SrZnSn$_{2}$ [P2$_{1}$/m], Ga substitutional on Zn ($\mathrm{Ga_{Zn}}$), doped with 25% gallium by r2SCAN meta-GGA → electronic density of states near the Fermi level (within about 0.4 eV) 0.221 states/eV per atom
NbGe(001) [P2$_{1}$3], thickness t = 7.6 Å by r2SCAN+SOC → work function φ 4.07 eV
CaMg$_{2}$Cu$_{2}$(100) [I4/mmm], thickness t = 6.2 Å by DFT (PBEsol) → surface formation energy 0.89 J/m^2
LaYO3 [P-6m2], neutral O vacancy, 30-atom cell, from the pure elements by HSE06 hybrid DFT (remark: doubtful: it includes the strain energy of another functional's geometry) → formation energy E$_{f}$ 6.32 eV
VCr$_{2}$Mn$_{3}$ [P4/mmm], W substitutional on Cr ($\mathrm{W_{Cr}}$), 1/8 substitution by DFT (PBEsol) → substitution energy 0.27 eV
HfNiAl5 [P4/mmm], neutral Ni interstitial, 28-atom cell by r2SCAN meta-GGA → greatest distance moved by any host atom 0.036 Å
Ni$_{7}$Cu$_{5}$ [Pmm2] by DFT (PBEsol) → net magnetic moment μ 0.22 Bohr magnetons per atom
Ta$_{5}$Mo$_{4}$ [P$\bar{3}$m1], Nb substitutional on Ta ($\mathrm{Nb_{Ta}}$) (site 3 of 3), 1/20 substitution by SG4 → electronic density of states near the Fermi level (within about 0.4 eV) 0.817 states/eV per atom
Ti2W [I4/mmm], (110) surface, 6.8 Å film by optB88-vdW → work function φ 4.74 eV
Hg4TeSO8 [P2] by rev-vdW-DF2 → mean atomic volume 18.3 Å3/atom
InGa$_{3}$Te$_{3}$S [P3m1], neutral In antisite on the S site ($\mathrm{In_{S}}$), 32-atom supercell, elemental reference states by MACE-MPA-0 (machine-learned potential) (remark: doubtful: it includes the strain energy of another functional's geometry) → formation energy E$_{f}$ 2.22 eV
HfNb$_{2}$Sb [Cmcm] by r2SCAN meta-GGA → formation energy -0.34 eV/atom
Sr6Au9Ag3Al10Cd2 [P2], close pair by r2SCAN meta-GGA → electronic density of states near the Fermi level (within about 0.4 eV) 0.446 states/eV per atom
Ba$_{2}$Ag(10$\bar{1}$0) [P$\bar{3}$m1], thickness t = 12.3 Å by HSE06 hybrid DFT → theoretical energy band gap 0.00 eV
TiMoCN [P6$_{3}$mc], S substitutional on N ($\mathrm{S_{N}}$), 1/8 substitution by v2-sregTM → electronic density of states near the Fermi level (within about 0.4 eV) 0.551 states/eV per atom, degree of spin polarisation around E$_{F}$ 1.62 %, total spin magnetic moment of the cell 6.213 Bohr magnetons, maximum spin magnetic moment on a single atom 0.498 Bohr magnetons
Pb$_{5}$SnS$_{5}$Te [Cm], neutral native Pb interstitial ($\mathrm{Pb_{i}}$), supercell of 36 atoms by r2SCAN+rVV10 → greatest distance moved by any host atom 1.441 Å